Simulation summary

compound & system & theory & remark & result \\
\hline
Ir(111): cyclo[CCCHCHCHCH]* → cyclo[CCCCHCHCH]* + H* & - & rev-vdW-DF2 & not checked against measurements & reaction energy at infinite separation of the adsorbed species 0.63 eV \\
pristine TiN(100) & reaction [C2H6N]* + Ru(EtCp)(dmpd) → dmpd* + [C2H6N]Ru(EtCp)* (Ru(EtCp)(dmpd) = (2,4-dimethylpentadienyl)(ethylcyclopentadienyl)ruthenium) at a full inhibitor layer of bis(dimethylamino)dimethylsilane (bound by SiMe2(NMe2)2 → SiC4H12N* + C2H6N*; 1.1 per nm²), less one molecule per cell,, surface cell area 1.78 nm² & optB88-vdW//r2SCAN+rVV10 & not checked against measurements; a structure isn't fully relaxed; its electronic state is in doubt; other bonds change too & reaction energy with the products still adsorbed, referenced to the separated reactants 0.41 eV \\
the reaction AlH3F* → AlH3* + F* on Al/Rh-terminated RhAl(110) & - & RPBE//rev-vdW-DF2 & this method puts whole depositions too far uphill & reaction energy at infinite separation of the adsorbed species 0.90 eV \\
cleavage of one H atom from adsorbed CH3NCH to form CH3NC* and H* on the Sc/Si termination of ScSi(010) (axes chosen so that c < a < b) & - & rev-vdW-DF2 & not checked against measurements & reaction energy at infinite separation of the adsorbed species -0.01 eV \\
the reaction cyclo[CH(SiI3)CHCHCHCH]* → (Cp)* + SiI3* on Si-terminated CoSi2(111) & - & rev-vdW-DF2 & not checked against measurements & reaction energy at infinite separation of the adsorbed species -0.79 eV \\
CH3CH2OH* dissociation to CH3CH2O* + H* at the (0001) surface of ruthenium & - & rev-vdW-DF2 & not checked against measurements & reaction energy at infinite separation of the adsorbed species -0.75 eV \\
SiH2F2* dissociation to SiHF2* + H* at the (321) surface of molybdenum & - & optB88-vdW//rev-vdW-DF2 & not checked against measurements & reaction energy at infinite separation of the adsorbed species -0.80 eV \\
fragmentation of adsorbed SiH4 into adsorbed SiH3 and one hydrogen adatom on the Si-terminated (111) face of C54 TiSi2 precovered with chlorine at an areal density of 7.3 atoms/nm² & supercell area of 1.36 nm² & r2SCAN+rVV10//rev-vdW-DF2 & not checked against measurements; the surface itself rearranges; the layer rearranges into a lower form than its reference; an adsorbed state may be short-lived; the layer has a lower arrangement that the search missed; may include a further rebuilding of the surface & reaction energy at infinite separation of the adsorbed species -0.63 eV \\